Compound, Space group, Theory, Result
RbGdNiO3, Cmcm, r2SCAN+U, occupation n_4p per Rb atom 6.0; occupied Rb 4p band center relative to the valence band maximum -10.49 eV; occupation n_5d per Gd atom 1.3; occupied Gd 5d band center relative to the valence band maximum -2.79 eV; occupation n_4f per Gd atom 7.1; occupied Gd 4f band center relative to the valence band maximum -2.39 eV
Ca₂AgIn, "Fm3̄m, #225", r2SCAN meta-GGA, occupation n_4d per Ag atom 9.9; normalized first moment of the occupied Ag 4d projected density of states about EF -4.62 eV; occupation n_5s per In atom 1.6; normalized first moment of the occupied In 5s projected density of states about EF -5.27 eV; occupation n_5p per In atom 3.4; normalized first moment of the occupied In 5p projected density of states about EF -1.18 eV